formula, case, theory, remark, bond length Rh-H [Å], shortest bond length Rh-Rh [Å], longest bond length Rh-Rh [Å], bond length Rh-Al (to the adsorbate) [Å]
bare Rh(111), "surface Rh atom (bonded to H and 9 Rh, and to Al of the adsorbate; 0.1 Å above the adsorbate-free surface's top heavy atom; one of 3 alike) beside intact adsorbed AlH3(NMe3), coverage 1.01 per nm²", r2SCAN+rVV10, "partly dissociated, with a bond stretched by over 18%", 1.62, 2.61, 2.87, 2.35